Simulation summary

Task: estimate the GGA-PBE result for Ga₃PAs₂ (Imm2) (-1.5% axial strain in the [001] direction).
Answer: energy relative to the unstrained cell 1.282 meV/atom and uniaxial stress, positive in tension -1.190 GPa